Simulation summary

hexagonal SrAlGe [P-6m2, No. 187] by G0W0@r²SCAN -> G0W0 band narrowing at the Fermi level (r2SCAN starting point) 2 %, occupied bandwidth from G₀W₀ on top of r²SCAN 6.40 eV, quasiparticle renormalization factor Z at E_F from G₀W₀ on top of r²SCAN 0.703